First-principles data

AlP (space group P63mc) | G₀W₀@r2SCAN | minimum vertical band gap from one-shot GW with spin-orbit coupling: 3.80 eV | calculated minimum direct gap minus fundamental gap from G0W0 with spin-orbit coupling: 0.82 eV
rhombohedral Sb2Se3 | G₀W₀@r2SCAN (with r2SCAN's spin-orbit coupling added) | minimum vertical band gap from one-shot GW with spin-orbit coupling: 0.21 eV | calculated minimum direct gap minus fundamental gap from G0W0 with spin-orbit coupling: 0.00 eV
TaSbO4 (space group Pna21) | G₀W₀@r2SCAN (with r2SCAN's spin-orbit coupling added) | minimum vertical band gap from one-shot GW with spin-orbit coupling: 4.69 eV | calculated minimum direct gap minus fundamental gap from G0W0 with spin-orbit coupling: 0.04 eV
thortveitite-type Mg2As2O7 | G₀W₀@r2SCAN (with r2SCAN's spin-orbit coupling added) | minimum vertical band gap from one-shot GW with spin-orbit coupling: 6.94 eV | calculated minimum direct gap minus fundamental gap from G0W0 with spin-orbit coupling: 0.00 eV
fluorite-type BaBr2 | G₀W₀@r2SCAN (with r2SCAN's spin-orbit coupling added) | minimum vertical band gap from one-shot GW with spin-orbit coupling: 7.07 eV | calculated minimum direct gap minus fundamental gap from G0W0 with spin-orbit coupling: 0.09 eV
NaLiCa4Sb2O2 (space group P-4m2) | G₀W₀@r2SCAN (with r2SCAN's spin-orbit coupling added) | minimum vertical band gap from one-shot GW with spin-orbit coupling: 2.21 eV | calculated minimum direct gap minus fundamental gap from G0W0 with spin-orbit coupling: 0.04 eV
SnIn2MgAs4 (space group I-42m) | G₀W₀@r2SCAN (with r2SCAN's spin-orbit coupling added) | minimum vertical band gap from one-shot GW with spin-orbit coupling: 0.91 eV | calculated minimum direct gap minus fundamental gap from G0W0 with spin-orbit coupling: 0.00 eV
PtBeS2 (space group P42/mmc) | G₀W₀@r2SCAN (with r2SCAN's spin-orbit coupling added) | minimum vertical band gap from one-shot GW with spin-orbit coupling: 2.45 eV | calculated minimum direct gap minus fundamental gap from G0W0 with spin-orbit coupling: 0.66 eV